Computed values

Crystal & Case & Functional & Remark & Hf 4f7/2 BE (vs. E_vac of the adsorbate-free surface, one-point calibration to experiment) [eV] \\
\hline
pristine (-111) facet of m-HfO2 & surface Hf atom (bonded to 6 O, and to F of the adsorbate; 1.6 Å below the adsorbate-free surface's top heavy atom; one of 3 alike) beside the adsorbed product of the step WF5* → WF4* + F* (earlier: WF6 dissociates at its bond to F), coverage 0.76 per nm² & r²SCAN ΔSCF on r²SCAN+rVV10 geometries & its lab check passed, but had no case like this; its calibration, in a metal, may not carry over; the product may have lower forms; less sure for a transition metal in a compound & 21.80 \\